Simulation summary

Calculations on the (010) surface of Hg3Zn2SeTe4 in Cm (9.0 Å film) with r2SCAN meta-GGA yield an electron affinity of 4.20 eV.
Calculations on the (010) surface of Cd2SSe2Zn in Cm, #8 (4.2 Å thick layer) with GGA-PBE yield an electron affinity of 3.77 eV.
Calculations on the (11-20) surface of cadmium metaarsenate in P-31m, #162 (7.3 Å thick layer) with GGA-PBE yield an electron affinity of 5.84 eV.
Calculations on the (100) surface of HfMgO5Ti in C2/m, #12 (10.0 Å thick layer) with GGA-PBEsol yield an electron affinity of 4.68 eV.
Calculations on the (11-20) surface of CdBeSeTe in P3m1 (12.5 Å film) with DFT-LDA yield an electron affinity of 4.30 eV.
Calculations on a nanosheet of BiSbSe2Te in R3m, #160 (3-layer stack) with optB88-vdW yield an electron affinity of 4.93 eV.
Calculations on the (10-10) surface of GaN2Sc in R-3m, #166 (5.4 Å thick layer) with GGA-PBE (remark: doubtful: the cells may differ in a second way, such as a distortion that only some of them made, so their differences needn't come from the stated change) yield an electron affinity of 2.70 eV.
Calculations on the (001) surface of Pb2SeTe in P-1, #2 (14.5 Å thick layer) with DFT-LDA yield an electron affinity of 3.66 eV.
With GGA-PBE, we obtain for a nanosheet of AsBiSeTe2 in R3m, #160 (2-layer stack) (remark: doubtful) an electron affinity of 4.40 eV.
With PBE+D3(BJ), we obtain for a nanosheet of MoSeTe in P-3m1, #164 (number of layers: 1) (remark: doubtful) an electron affinity of 4.11 eV.
Calculations on the (10-10) surface of C6PbSi5 in P31m, #157 (14.4 Å thick layer) with r2SCAN meta-GGA yield an electron affinity of 4.27 eV.
With r2SCAN meta-GGA, we obtain for the (010) surface of MgCd2S3 in Imm2 (18.4 Å film) an electron affinity of 4.16 eV.